DFT results

Cs2K2OsO4 [C2/m]; r2SCAN (remark: doubtful); direction-averaged hole mass mh (harmonic mean): 5.620 m_0
cesium tetrachloroferrate(III) (CsFeCl4) [Pnma]; r2SCAN; calculated width of the largest electronic gap close to EF: 2.132 eV; calculated energy separation between the highest filled and lowest empty states: 2.132 eV
HfPtZn [P21/m]; r2SCAN; DOS near EF (about ±0.4 eV): 0.387 states/eV per atom
AgZn2GaO4 [I-42m]; PBEsol; lowest zone-centre optic mode frequency (negative when imaginary): 56.14 1/cm
Ba4NaAgLi2Te4F4 [I-42m]; LDA; direction-averaged hole mass mh (harmonic mean): 0.614 m_0
LiCa3SbO6 [R-3c], Sn substitutional on Sb, 1 in 4; DD-RSH-CAM; calculated width of the largest electronic gap close to EF: 5.469 eV; calculated energy separation between the highest filled and lowest empty states: 1.504 eV; total spin moment ms of the cell: 1 μ_B; maximum local spin moment: 0.184 μ_B
HfPdAgIn(110) [F-43m], 4.7 Å film; PBEsol; calculated electronic band gap: 0.00 eV
uranium dibismuthide (UBi2) [P4/nmm]; PBEsol (remark: not the ground state); DOS near EF (about ±0.2 eV): 2.939 states/eV per atom; spin polarization around the Fermi energy: 84.66 %; maximum local spin moment: 1.970 μ_B; vs experimental value: ordered moment = 2.1 μB (for U, 80 K)
β-molybdenum digermanide; rev-vdW-DF2; DOS near EF (about ±0.4 eV): 0.246 states/eV per atom
Sc4Ru3In [P4/mmm], neutral Sc vacancy, 32-atom cell, from the pure elements; r2SCAN; defect formation enthalpy ΔHf: 3.47 eV
V3Te2 [I4/mmm]; HSE06+D3(BJ) (remark: doubtful: it includes the strain energy of another functional's geometry); ΔEf: -0.26 eV/atom
Pd2AgSb(110) [Fm-3m], 4.6 Å film; HSE06; calculated electronic band gap: 0.00 eV
Ta5Fe [P4/mmm]; MS-B86bl; magnetization M: 0.09 μB/atom
Ti5Se4 [I4/m], Mg substitutional on Ti (12-fold site), 1 in 15; HSE06; DOS near EF (about ±0.4 eV): 0.481 states/eV per atom
InAlPAs [Cm], (010) surface, 10.2 Å film; sX-LDA; electron affinity (EA): 4.40 eV
VNbO4 [P2/c], F substituting for O (next to 2 Nb and 1 V), 1 in 16; r²SCAN+rVV10 (remark: doubtful: the result may have an error that comes from the set-up or the analysis); calculated width of the largest electronic gap close to EF: 0.263 eV